Simulation summary

## amorphous HfO₂ with 6.7 OH/nm², reaction O-H* + Hf(OtBu)4 → O-Hf(OtBu)3* + tBuOH (Hf(OtBu)4 = tetrakis(tert-butoxo)hafnium) at a full inhibitor layer of trimethoxy(propyl)silane (bound by Si(nPr)(OMe)3 + H* → SiC5H13O2* + CH4O; 2.5 per nm²), cell footprint 1.19 nm², gas pressure set to 10 Pa
transition-state theory on optB88-vdW//r2SCAN+rVV10 results
remark: not checked against measurements; crowded by its periodic images; from a constrained structure, not a true saddle; one patch of a glass that a learned potential made; with estimated vibrations
log10 of the surface reaction rate constant relative to the adsorbed state, k in s⁻¹, T = 250 °C: -34.7

## Si-H/NH-terminated β-Si₃N₄(0001) (6.0 and 6.0 nm⁻², respectively), reaction N-H* + HfCl4 → N-HfCl3* + HCl, cell footprint 1.50 nm², gas pressure set to 10 Pa
transition-state theory on ωB97M-V//r2SCAN+rVV10 results
remark: r2SCAN+rVV10 missed its lab check on sticking probabilities; a lower path may exist; with estimated vibrations
log10 of the surface reaction rate constant relative to the adsorbed state, k in s⁻¹, T = 250 °C: -10.7

## amorphous Al2O3 with 7.2 OH per nm², reaction O-H* + MoCp2H2 → O-MoH2(C5H5)* + CpH (MoCp2H2 = bis(cyclopentadienyl)dihydridomolybdenum) at a full inhibitor layer of aniline (bound by aniline + OH* → C6H6N* + H2O; 4.5 per nm²), less one molecule per cell,, 1.11 nm² cell, gas at 10 Pa
transition-state theory on rev-vdW-DF2//r2SCAN+rVV10 results
remark: not checked against measurements; from a constrained structure, not a true saddle; one patch of a glass that a learned potential made; the slab has a lower form; with estimated vibrations
log10 of the surface reaction rate constant relative to the adsorbed state, k in s⁻¹, T = 250 °C: -45.9

## clean Ru(0001) surface, reaction [C2H5O]* + RuCp2 → C5H5* + [C2H5O]Ru(C5H5) (RuCp2 = bis(cyclopentadienyl)ruthenium) at a full inhibitor layer of ethanol (bound by EtOH → C2H5O* + ½ H2; 5.7 per nm²), less one molecule per cell,, cell footprint 1.57 nm², gas pressure set to 10 Pa
transition-state theory on optB88-vdW//r2SCAN+rVV10 results
remark: not checked against measurements; a lower path may exist; an inhibitor lifts off the surface, over an unknown barrier; from a constrained structure, not a true saddle; with estimated vibrations
log10 of the surface reaction rate constant relative to the adsorbed state, k in s⁻¹, T = 250 °C: -6.5

## amorphous Si₂N₂O slab bearing NH₂ (1.7 nm⁻²), OH (3.4 nm⁻²) and NH (3.4 nm⁻²), reaction N-H* + Ge2H6 → N-GeH2(GeH3)* + H2, cell footprint 1.18 nm², gas pressure set to 10 Pa
transition-state theory on rev-vdW-DF2//r2SCAN+rVV10 results
remark: this method missed its lab check on sticking probabilities; its edge-sharing tetrahedra may be unusually reactive; one patch of a glass that a learned potential made; the slab has a lower form; with estimated vibrations
log10 of the surface reaction rate constant relative to the adsorbed state, k in s⁻¹, T = 250 °C: -4.7

## (OH + H)/Si(100)-(2×1) (1 OH and 1 H per dimer, all OH on the same side of the row), reaction Si-H* + Ru(EtCp)2 → Si-Ru(EtCp)* + EtCpH (Ru(EtCp)2 = bis(ethylcyclopentadienyl)ruthenium) at a full inhibitor layer of (dimethylamino)trimethylsilane (bound by SiMe3(NMe2) + H* → SiC3H9* + C2H7N; 3.4 per nm²), cell footprint 1.18 nm², gas pressure set to 10 Pa
transition-state theory on optB88-vdW//r2SCAN+rVV10 results
remark: not checked against measurements; crowded by its periodic images; from a constrained structure, not a true saddle; with estimated vibrations
log10 of the surface reaction rate constant relative to the adsorbed state, k in s⁻¹, T = 250 °C: -64.0

## pristine (100) surface of TiN, reaction [CH3O]* + Ru(PhEt)(Et-chd) → [CH3O]Ru(PhEt)* + Et-chd (Ru(PhEt)(Et-chd) = (1-ethyl-1,4-cyclohexadiene)(ethylbenzene)ruthenium) at a full inhibitor layer of trimethoxy(propyl)silane (bound by Si(nPr)(OMe)3 → SiC5H13O2* + CH3O*; 1.7 per nm²), less one molecule per cell,, cell footprint 1.78 nm², gas pressure set to 10 Pa
transition-state theory on rev-vdW-DF2//r2SCAN+rVV10 results
remark: not checked against measurements; a spectator ligand has slipped on or left its metal; from a constrained structure, not a true saddle; with estimated vibrations
log10 of the surface reaction rate constant relative to the adsorbed state, k in s⁻¹, T = 250 °C: -13.5

## amorphous Ta₂O₅ with 4.7 OH/nm², reaction O-[C5H13O2Si]* + Ru(EtCp)2 → O-Ru(EtCp)* + [C5H13O2Si]EtCp (Ru(EtCp)2 = bis(ethylcyclopentadienyl)ruthenium) at a full inhibitor layer of trimethoxy(propyl)silane (bound by Si(nPr)(OMe)3 + H* → SiC5H13O2* + CH4O; 1.6 per nm²), less one molecule per cell,, cell footprint 1.27 nm², gas pressure set to 10 Pa
transition-state theory on ωB97M-V//r2SCAN+rVV10 results
remark: not checked against measurements; from a constrained structure, not a true saddle; one patch of a glass that a learned potential made; the slab has a lower form; with estimated vibrations
log10 of the surface reaction rate constant relative to the adsorbed state, k in s⁻¹, T = 250 °C: -43.0

## clean W(110) surface, reaction Hf(NMe2)4 → Hf(NMe2)3* + NMe2* (Hf(NMe2)4 = tetrakis(dimethylamido)hafnium) at a full inhibitor layer of benzenethiol (bound by PhSH → C6H5* + S* + ½ H2; 2.0 per nm²), cell footprint 1.48 nm², gas pressure set to 10 Pa
transition-state theory on rev-vdW-DF2//r2SCAN+rVV10 results
remark: not checked against measurements; the inhibitors move aside, over an unknown barrier; with estimated vibrations
log10 of the surface reaction rate constant relative to the adsorbed state, k in s⁻¹, T = 250 °C: -4.5

## clean Pt(111) surface, reaction Hf(NMe2)4 → Hf(NMe2)3* + NMe2* (Hf(NMe2)4 = tetrakis(dimethylamido)hafnium) at a full inhibitor layer of acetylacetone (enol) (bound by Hacac → C5H7O2* + ½ H2; 2.4 per nm²), cell footprint 1.67 nm², gas pressure set to 10 Pa
transition-state theory on rev-vdW-DF2//r2SCAN+rVV10 results
remark: not checked against measurements; from a constrained structure, not a true saddle; other bonds change too; the inhibitors move aside, over an unknown barrier; with estimated vibrations
log10 of the surface reaction rate constant relative to the adsorbed state, k in s⁻¹, T = 250 °C: -3.8

## clean Cu(111) surface, reaction Si2Cl6 → Si(SiCl3)Cl2* + Cl* at a full inhibitor layer of butanethiol (bound by BuSH → C4H9S* + ½ H2; 6.1 per nm²), less one molecule per cell,, cell footprint 1.48 nm², gas pressure set to 10 Pa
transition-state theory on rev-vdW-DF2//r2SCAN+rVV10 results
remark: not checked against measurements; with estimated vibrations
log10 of the surface reaction rate constant relative to the adsorbed state, k in s⁻¹, T = 400 °C: 1.0

## amorphous SiO₂ with 4.1 OH/nm², reaction O-[C3H9Si]* + Hf(OtBu)4 → O-Hf(OtBu)3* + [C3H9Si]OtBu (Hf(OtBu)4 = tetrakis(tert-butoxo)hafnium) at a full inhibitor layer of (dimethylamino)trimethylsilane (bound by SiMe3(NMe2) + H* → SiC3H9* + C2H7N; 2.8 per nm²), less one molecule per cell,, cell footprint 1.45 nm², gas pressure set to 10 Pa
transition-state theory on optB88-vdW//r2SCAN+rVV10 results
remark: not checked against measurements; one patch of a glass that a learned potential made; the slab has a lower form; with estimated vibrations
log10 of the surface reaction rate constant relative to the adsorbed state, k in s⁻¹, T = 250 °C: -18.7

## Si₀.₅Ge₀.₅(100)(2×1) at 1 ML H coverage (one H on each dimer atom), reaction Si-H* + SiMe3(NMe2) → Si-NMe2* + SiHMe3 (SiMe3(NMe2) = (dimethylamino)trimethylsilane), cell footprint 1.22 nm², gas pressure set to 10 Pa
transition-state theory on ωB97M-V//r2SCAN+rVV10 results
remark: r2SCAN+rVV10 missed its lab check on sticking probabilities; one random arrangement of the alloy; with estimated vibrations
log10 of the surface reaction rate constant relative to the adsorbed state, k in s⁻¹, T = 250 °C: -2.9

## amorphous WO₃ with an OH density of 4.1 nm⁻², as a model of native W oxide, reaction [C4H10O3P]* + Ru(tmm)(CO)3 → [C4H10O3P]Ru(tmm)(CO)2* + CO (Ru(tmm)(CO)3 = tricarbonyl(trimethylenemethane)ruthenium) at a full inhibitor layer of butylphosphonic acid (bound by BuPO3H2 + OH* → PC4H10O3* + H2O; 1.4 per nm²), less one molecule per cell,, cell footprint 1.46 nm², gas pressure set to 10 Pa
transition-state theory on optB88-vdW//r2SCAN+rVV10 results
remark: not checked against measurements; an unconfirmed saddle; one patch of a glass that a learned potential made; with estimated vibrations
log10 of the surface reaction rate constant relative to the adsorbed state, k in s⁻¹, T = 250 °C: -7.5

## bare Mo(110), reaction MoCl5 → MoCl4* + Cl* at a full inhibitor layer of trimethoxy(propyl)silane (bound by Si(nPr)(OMe)3 → SiC5H13O2* + CH2O* + ½ H2; 2.0 per nm²), less one molecule per cell,, 1.54 nm² cell, gas at 10 Pa
transition-state theory on rev-vdW-DF2//r2SCAN+rVV10 results
remark: not checked against measurements; its electronic state is in doubt; with estimated vibrations
log10 of the surface reaction rate constant relative to the adsorbed state, k in s⁻¹, T = 400 °C: 10.0

## AlN(0001), with NH2 on three in four of the top Al atoms and NH3 on the rest, reaction MoO2Br2 → MoO2Br2* (in which the surface's N-H bond parts), 1.00 nm² cell, gas at 10 Pa
transition-state theory on rev-vdW-DF2//r2SCAN+rVV10 results
remark: this method missed its lab check on sticking probabilities; includes a surface proton's move; the polar slab has an unscreened field; with estimated vibrations
log10 of the surface reaction rate constant relative to the adsorbed state, k in s⁻¹, T = 250 °C: 7.9

## amorphous TiO₂ with 4.1 OH/nm², reaction SiMe3(NMe2) → SiMe3* + NMe2* (SiMe3(NMe2) = (dimethylamino)trimethylsilane), cell footprint 1.46 nm², gas pressure set to 10 Pa
transition-state theory on ωB97M-V//r2SCAN+rVV10 results
remark: r2SCAN+rVV10 missed its lab check on sticking probabilities; one patch of a glass that a learned potential made; with estimated vibrations
log10 of the surface reaction rate constant relative to the adsorbed state, k in s⁻¹, T = 250 °C: 2.6